Calculated properties

DFT-PBEsol run on trigonal Sn₂Si₉C in P3m1, neutral interstitial Si, 36-atom cell, from the pure elements finished: formation energy = 1.80 eV
r2SCAN+rVV10 run on Co2NiAl5 in I4mm, (100) surface, 5.9 Å film finished: DOS within ~0.2 eV of EF = 0.550 states/eV per atom
LAK run on monoclinic Al₆PAs₃Sb₂ in Pm, neutral Li interstitial, 24-atom cell, from the pure elements (remark: doubtful: it includes the strain energy of another functional's geometry) finished: formation energy = 0.86 eV
hybrid DFT (HSE06) run on InGa2P2Sb in Cm, neutral In-on-Ga antisite (next to 2 P and 2 Sb), 36-atom cell, from the pure elements (remark: doubtful: it includes the strain energy of another functional's geometry) finished: formation energy = 0.46 eV
DFT (r2SCAN) run on monoclinic Sr₄Ni₃PdIn₄ in Pm finished: DOS within ~0.4 eV of EF = 0.612 states/eV per atom, ΔE_mix vs. Pnma SrPdIn and Pnma SrNiIn = 0.533 meV per atom
DFT-PBEsol run on tetragonal Nb₃Au₂ in I4/mmm, Ca substituting for Au, 1 in 10 finished: substitution energy E_sub = 1.22 eV
BEEF-vdW run on hexagonal Li₂Ba₂SbBi in P6̄m2, Mg substituting for Li (next to 3 Bi), 1 in 8 finished: calculated largest spacing between adjacent energy levels near the Fermi level = 0.482 eV, calculated energy of the lowest unoccupied state relative to the highest occupied state = 0.000 eV
HSEsol run on tetragonal MgPd₅Al₄(110) surface in P4/mmm, 4.3 Å film finished: calculated Eg = 0.00 eV